Crystal  Symmetry  System  Functional  Result
orthorhombic RhMg2Sr(001) surface  Cmcm, No. 63  16.0 Å thick film  r2SCAN meta-GGA  mean nearest-neighbor separation 2.799 angstrom; slab thickness d between the centres of the outermost atoms 14.89 angstrom; minimum interatomic distance 2.667 angstrom
tetragonal InSc  P4/mmm, No. 123  Hf_Sc center, substitution level 1/16  HSE06 hybrid DFT  electronic density of states near the Fermi level (within about 0.4 eV) 0.625 states/eV per atom
tetragonal Pt4BaB4(001) surface  I4/m, No. 87  5.3 Å thick film  DFT (PBEsol)  vacuum work function 4.24 eV
tetragonal Ru2SrSiP  I4mm, No. 107  neutral P_Ru center, 25-atom supercell  r2SCAN meta-GGA  electronic density of states near the Fermi level (within about 0.4 eV) 0.402 states/eV per atom